Computed values

[r²SCAN molecular dynamics] bare Al(110), recoil ejection of Al from the surface, kick along the outward normal to the Al atom, which has 11 Al-Al bonds to the surface and lies 1.28 Å below the highest atom, 0.90 nm² cell at 0 K, one trajectory after a recoil of 5.462 eV: atomic-sphere-projected spin magnetic moment of the aluminum at 65.33 fs into the trajectory = 0.00 Bohr magnetons, atomic-sphere-projected spin magnetic moment of the aluminum at 75.57 fs into the trajectory = 0.00 Bohr magnetons, atomic-sphere-projected spin magnetic moment of the aluminum at 89.58 fs into the trajectory = 0.00 Bohr magnetons, atomic-sphere-projected spin magnetic moment of the aluminum at 106.39 fs into the trajectory = 0.00 Bohr magnetons, atomic-sphere-projected spin magnetic moment of the aluminum at 123.64 fs into the trajectory = 0.00 Bohr magnetons